monoclinic disodium disilicate (No. 14) by r2SCAN meta-GGA → Si 3p PDOS per atom integrated over occupied states 0.9, band center ε_3p − E$_{VBM}$ of occupied Si states -4.32 eV, O 2p PDOS per atom integrated over occupied states 5.2, band center ε_2p − E$_{VBM}$ of occupied O states -2.33 eV